First-principles data

At the r²SCAN on r²SCAN+rVV10 geometries level, a surface Ni atom (bonded to 4 Si, and to Si of the adsorbate; level with the adsorbate-free surface's top heavy atom) beside reacted SiCl2 (split into ClSi (on Ni and Si) and Cl (on Si)) on clean (010)-oriented NiSi surface (Pnma convention, b shorter than a and c) (areal coverage of 0.89 per square nanometer) (remark: the thin slab distorts; the surface is metastable, as it has a lower form; other products may be lower) shows a ground-state q_Bader(Ni) of -0.56 e and an atoms-in-molecules (AIM) charge on Ni with the core vacancy present and its charge counted of -0.19 e.
According to r²SCAN on r²SCAN+rVV10 geometries, a surface Ni atom (bonded to 6 Al and 4 Ni, and to Sn of the adsorbate; 0.2 Å below the adsorbate-free surface's top heavy atom) beside reacted SnCl4 (split into Cl3Sn (on Al and Ni) and Cl (on Al and Ni)) on bare, unpassivated (110) NiAl (areal coverage of 1.08 per square nanometer) (remark: other products may be lower) has a ground-state q_Bader(Ni) of -1.99 e and an atoms-in-molecules (AIM) charge on Ni with the core vacancy present and its charge counted of -1.22 e.